DFT results

Ca4Bi2Sb (space group I-42d) by r²SCAN+rVV10 → ΔH$_{f}$ -1.08 eV/atom
C$_{14}$H$_{18}$F$_{2}$N$_{6}$O$_{6}$ (space group P$\bar{1}$) by r²SCAN + SOC → valence-band spin-splitting energy 0.00 meV, valence-band spin-splitting coefficient α 0.00 eV Å, spin-splitting energy ΔE (CB) 0.00 meV, spin-splitting strength α in the conduction band 0.00 eV Å
C$_{11}$H$_{12}$ClFN$_{2}$O$_{2}$ (space group P$\bar{1}$) by r²SCAN+rVV10 shifted to the HSE06 gap → energy at which direct absorption first reaches 1 per micrometre 3.92 eV, computed E$_{onset}$ − E$_{g}$ 0.02 eV, energy at which direct absorption first reaches 10 per micrometre 4.08 eV, absorption coefficient at 589 nm from direct transitions 0.00 per μm, ideal solar conversion efficiency of a 0.5 micron thick PV cell without phonon-assisted absorption 0.1 %
CaLaMnNbO$_{6}$ (space group Pc) by r²SCAN+U → spacing between the uppermost valence band and the next one of like spin 0.00 eV
NiPtSe$_{4}$ (space group P2/m) by r²SCAN+rVV10 → average Ni Bader charge 0.50 e, average Pt Bader charge 0.15 e, average Se Bader charge -0.16 e
Y$_{2}$InGe$_{2}$ (space group Cmmm) by r²SCAN → R(450 nm) 51 %, R(550 nm) 58 %, R(633 nm) 60 %, R(650 nm) 60 %
Ca2InBiAs (space group P21/m) by r²SCAN+rVV10 → average Bader volume per Ca atom 15.4 Å³, average Bader volume per In atom 26.0 Å³, average Bader volume per Bi atom 42.1 Å³, average Bader volume per As atom 41.6 Å³
LiBaCeTe$_{3}$ (space group Cmcm) by r²SCAN+rVV10 → energy above hull (E$_{hull}$) 0.0 meV/atom, cohesion energy 4.36 eV/atom, mass per unit volume 5.45 g/cc, formation energy per atom including spin-orbit coupling -1.735 eV/atom